Cu2GeSiTe4 [Fmm2] | r²SCAN+rVV10 | bulk elastic modulus: 44 GPa
NiZn15 [P-6m2] | r²SCAN | bulk elastic modulus: 105 GPa
Hf4Ir3Cu [I4/mmm] | r²SCAN | bulk elastic modulus: 172 GPa
Hf4AgIn3 [I4/mmm] | r²SCAN | bulk elastic modulus: 110 GPa
ScRhPdGa [I-4m2] | r²SCAN | bulk elastic modulus: 161 GPa
Ni6RhPd [P4/mmm] | r²SCAN | bulk elastic modulus: 213 GPa
Sr2ZnSbAs [Cmc21] | r²SCAN+rVV10 | bulk elastic modulus: 40 GPa
BaSr5Ga4 [C2/m] | r²SCAN | bulk elastic modulus: 24 GPa
LuY7O12 [I2_12_12_1] | r²SCAN | bulk elastic modulus: 151 GPa
r-BN [R3m] | r²SCAN+rVV10 | bulk elastic modulus: 146 GPa; vs expt.: bulk modulus 33.4 GPa (rhombohedral, energy-dispersive XRD)
CaY2F8 [Cm] | r²SCAN | bulk elastic modulus: 79 GPa
Li2SO4 [Cmcm] | r²SCAN | bulk elastic modulus: 62 GPa; vs expt.: Li2SO4 (fcc, Fm-3m): bulk modulus 19.7 GPa (single crystal, 920 K, calculated from measured elastic constants, Brillouin scattering)
LaWFe11 [Imm2] | r²SCAN | bulk elastic modulus: 131 GPa
Fe2NiB [Pnma] | r²SCAN | bulk elastic modulus: 204 GPa
ZrNb2B4 [Immm] | r²SCAN | bulk elastic modulus: 262 GPa
Rh2Al9 [P2_1/c] | r²SCAN | bulk elastic modulus: 115 GPa
MgGa4O7 [C2/c] | r²SCAN | bulk elastic modulus: 127 GPa
Dy2Fe17C3 [R-3m] | r²SCAN | bulk elastic modulus: 154 GPa
Zr4C3 [C2/m] | r²SCAN | bulk elastic modulus: 174 GPa
CsAuCl4 [C2/c] | r²SCAN+rVV10 | bulk elastic modulus: 14 GPa
La4GaTe3 [P2/c] | r²SCAN+rVV10 | bulk elastic modulus: 55 GPa
YSc5 [P-62m] | r²SCAN | bulk elastic modulus: 53 GPa
Rh4Sn3Bi [Pm] | r²SCAN | bulk elastic modulus: 127 GPa
RhSi3P2 [P1] | r²SCAN | bulk elastic modulus: 128 GPa
Rh3Ir2Pd [P4/mmm] | r²SCAN | bulk elastic modulus: 286 GPa
La3Pt2Ge4 [C2/m] | r²SCAN | bulk elastic modulus: 92 GPa
SrCo2GeN [Cmcm] | r²SCAN | bulk elastic modulus: 108 GPa
BaPr2PdO5 [P4/mbm] | r²SCAN | bulk elastic modulus: 131 GPa
AgZnAl6 [Amm2] | r²SCAN | bulk elastic modulus: 92 GPa
Sc4GaC2As [P-6m2] | r²SCAN | bulk elastic modulus: 104 GPa
IrAuSn2 [P-3m1] | r²SCAN | bulk elastic modulus: 123 GPa
TiAs2O7 [P2_1/c] | r²SCAN | bulk elastic modulus: 31 GPa